First-principles data

MnV2O6 [C2/m] was studied in r²SCAN+U shifted to the HSE06 gap, where its refractive index at 589 nm (along b) equals 2.28, its refractive index at 589 nm (at 26° from c) equals 2.31 and its refractive index at 589 nm (at 37° from a) equals 2.60.

C14H32Br6P2Se [P-1] was studied in r²SCAN+rVV10 shifted to the HSE06 gap, where its refractive index at 589 nm (at 34° from a) equals 1.77, its refractive index at 589 nm (at 40° from c) equals 1.99 and its refractive index at 589 nm (at 13° from b) equals 2.01.